Compound  Space group  Functional  Result
Y2AlGe  Amm2  r²SCAN  shortest Al–Ge bond length 2.58 Å; shortest Y–Ge bond length 3.04 Å; shortest Y–Al bond length 3.05 Å
SnBa2GeSe5  Cmc2_1  r²SCAN+rVV10  shortest Ge–Se bond length 2.37 Å; shortest Sn–Se bond length 2.67 Å; shortest Ba–Se bond length 3.23 Å